Computed values

Q: What does r²SCAN give for Sb at the Σ7 (21-30)[0001] symmetric tilt grain boundary in hcp Ru (substituting for Ru 2.7 Å from the boundary plane, one solute atom per 0.61 nm²) (remark: this method missed its lab check)?
A: The energy of the segregated solute minus that of the solute on a substitutional site in bulk Ru is -0.81 eV.